We ran DFT (r2SCAN) on β-SnS (Cmcm) (-1% biaxial strain in the (010) plane) and found that its distance from tin to the furthest atom in its first coordination sphere is 2.883 Å and its strain component in the direction normal to (010) is 0.470 %.
We ran DFT (r2SCAN) on trigonal CoNi3PtGe (P3m1) (at the lattice parameters of CoNi3SiGe) and found that its DOS near E_F (about ±0.2 eV) is 0.780 states/eV per atom, its spin polarization around the Fermi energy is -47.29 % and its largest local magnetic moment (spin contribution) is 1.365 μ_B.